Formula & Symmetry & Case & Functional & Remark & Surface energy σ [J/m²] \\
\hline
MgPb$_2$Sn$_2$S$_5$(11$\bar{2}$0) slab & No. 160 & d$_{slab}$ = 8.0 Å & DFT-HSE06 & - & 0.10 \\
LiMgBN$_2$(100) slab & No. 119 & d$_{slab}$ = 3.8 Å & SevenNet-0 (machine-learned potential) & - & 0.57 \\
CsZnAs & P-6m2 & (11-20) surface, 8.4 Å film & PBEsol+D3 & doubtful: it includes the strain energy of another functional's geometry & 0.54 \\
Zr3RuO & Cmcm & (110) surface, 9.4 Å film & HSE12 & doubtful: it includes the strain energy of another functional's geometry & 2.09 \\